Relaxed structures from a DFT study of the reaction Ru(EtCp)(dmpd)* → Ru(CH3C(CH2)CHC(CH2)CH2)(EtCp)* + H* on Ru(10-15) precovered with 5.9 NH per nm²

They can include metastable forms and reference structures, such as a clean host or a free molecule. Learned potentials proposed many of the starting structures, and made any amorphous part.

A slab (H10N10Ru100), relaxed in rev-vdW-DF2 with the first 50 atoms held:
120
Lattice="14.2115 0 0 -6.4626 11.9131 0 0 0 25" pbc="T T F"
Ru 7.378 0.919 6
Ru 6.086 3.301 6
Ru 4.793 5.684 6
Ru 3.501 8.067 6
Ru 2.208 10.449 6
Ru 0.273 0.148 6.134
Ru -1.02 2.53 6.134
Ru -2.312 4.913 6.134
Ru -3.605 7.296 6.134
Ru -4.897 9.678 6.134
Ru 4.793 1.058 6.803
Ru 3.501 3.441 6.803
Ru 2.208 5.824 6.803
Ru 0.916 8.206 6.803
Ru -0.377 10.589 6.803
Ru 11.899 0.287 6.937
Ru 10.607 2.67 6.937
Ru 9.314 5.053 6.937
Ru 8.022 7.435 6.937
Ru 6.729 9.818 6.937
Ru 2.208 1.198 7.607
Ru 0.916 3.581 7.607
Ru -0.377 5.963 7.607
Ru -1.669 8.346 7.607
Ru -2.962 10.729 7.607
Ru 9.314 0.427 7.741
Ru 8.022 2.81 7.741
Ru 6.729 5.192 7.741
Ru 5.437 7.575 7.741
Ru 4.144 9.957 7.741
Ru -0.377 1.338 8.411
Ru -1.669 3.72 8.411
Ru -2.962 6.103 8.411
Ru -4.254 8.485 8.411
Ru -5.547 10.868 8.411
Ru 6.729 0.567 8.544
Ru 5.437 2.949 8.544
Ru 4.144 5.332 8.544
Ru 2.852 7.714 8.544
Ru 1.559 10.097 8.544
Ru 11.25 1.477 9.214
Ru 9.957 3.86 9.214
Ru 8.665 6.242 9.214
Ru 7.372 8.625 9.214
Ru 6.08 11.008 9.214
Ru 4.144 0.706 9.348
Ru 2.852 3.089 9.348
Ru 1.559 5.471 9.348
Ru 0.267 7.854 9.348
Ru -1.026 10.237 9.348
Ru 8.672 1.623 10.009
Ru 7.387 4.002 10.002
Ru 6.071 6.375 9.98
Ru 4.8 8.768 10.037
Ru 3.474 11.145 9.998
Ru 1.569 0.86 10.108
Ru 0.278 3.237 10.131
Ru -1.024 5.611 10.148
Ru -2.299 7.99 10.128
Ru -3.577 10.387 10.107
Ru 6.071 1.764 10.803
Ru 4.808 4.135 10.788
Ru 3.506 6.535 10.794
Ru 2.204 8.904 10.787
Ru 0.911 11.273 10.805
Ru 13.191 0.983 10.905
Ru 11.872 3.349 10.928
Ru 10.56 5.73 10.923
Ru 9.301 8.127 10.895
Ru 7.98 10.5 10.93
Ru 3.44 1.871 11.643
Ru 0.905 6.619 11.622
Ru 9.296 3.499 11.73
Ru 2.171 4.237 11.652
Ru -0.42 9.03 11.665
Ru 5.475 10.653 11.736
Ru 10.588 1.142 11.774
Ru 8.013 5.881 11.779
Ru 6.711 8.274 11.782
Ru -1.738 11.403 11.759
Ru -4.29 11.568 12.314
Ru 0.963 2.064 12.395
Ru -0.311 4.45 12.377
Ru -1.591 6.834 12.445
Ru -3.039 9.164 12.353
Ru 7.987 1.236 12.475
Ru 6.7 3.661 12.466
Ru 5.321 5.984 12.487
Ru 4.181 8.345 12.536
Ru 2.816 10.775 12.55
Ru 12.553 2.156 13.232
Ru 4.205 3.781 13.217
Ru 11.239 4.557 13.17
Ru 2.872 6.106 13.228
Ru 9.929 6.972 13.248
N 11.694 0.185 13.272
Ru 5.483 1.489 13.262
N 7.818 7.311 13.306
Ru 1.557 8.539 13.317
Ru 8.671 9.302 13.262
Ru 0.327 11.059 13.273
Ru 7.367 11.729 13.252
N -0.393 8.109 13.508
N -1.529 11.561 13.801
N -1.307 3.919 14.038
N 3.258 9.377 13.967
N 0.044 1.572 14.134
N -2.642 6.272 14.081
N -5.167 11.076 14.052
H 4.757 11.841 14.147
H 7.341 7.051 14.178
N -3.847 8.71 14.178
H -0.846 8.55 14.323
H -2.205 11.201 14.486
H 3.535 9.48 14.949
H -0.934 4.092 14.979
H -2.297 6.477 15.027
H -4.84 11.275 15.004
H 0.383 1.768 15.083
H -3.581 8.852 15.161
